Calculated properties

r²SCAN+rVV10 gives one NH3 molecule in a-TiSi2O6 (at one cell's bottleneck, in a ring of 3 Ti, 6 Si and 9 O atoms, centred 2.25 Å from the nearest atom of the undisturbed glass, closest contact H to O 1.79 Å, at the transition state) (remark: a learned potential made the glass; bonds of the glass change; counted from a lower form of the glass; a lower path may be missing) a 7th highest guest harmonic frequency in the frozen-host approximation of 530 1/cm, a 8th highest guest harmonic frequency in the frozen-host approximation of 410 1/cm, a 9th highest guest harmonic frequency in the frozen-host approximation of 360 1/cm, a 10th highest guest harmonic frequency in the frozen-host approximation of 290 1/cm and a 11th highest guest harmonic frequency in the frozen-host approximation of 240 1/cm.

HSE06 on r²SCAN geometries gives α-Ga2O3:Zr (R-3c) with Zr_Ga on 3.12% of Ga sites, 1.3×10²¹ cm⁻³ (regularly spaced neutral dopants, constrained to the pristine r2SCAN cell, no SO coupling) (remark: not checked against measurements) an impurity scattering potential for electrons (rms matrix element times cell volume) at q = 0.70 Å⁻¹ and 1.31 eV from the conduction band edge of 41 eV Å³.